First-principles data

r2SCAN on r2SCAN+rVV10 geometries gives a C atom (in a molecule with no bond to the surface; bonded to H, 2 C and Hf; one of 10 alike) of intact adsorbed HfCp2Me2 on α-cristobalite SiO2(101) with 4.9 single silanols per nm² (coverage 0.61 per nm²) a ground-state QTAIM charge of C of -0.14 e, a Bader atomic charge q(C) in the core-hole final state, hole charge counted of -1.27 e, a number of electrons gained by the adsorbate on core-hole formation from Bader analysis, which overestimates the charge transfer of 0.05 and a spread of the C 1s initial-state shifts across like atoms (highest minus lowest) of 0.12 eV.
HSE06 on r2SCAN+rVV10 geometries predicts that HfO₂ in the orthorhombic Pbcn structure (in-plane cell vectors of the polar phase's (101) plane scaled by +3% biaxial strain, own orientation of lowest energy) (remark: not checked against measurements) has an energy relative to the polar orthorhombic Pca2_1 film of -48.8 meV per formula unit.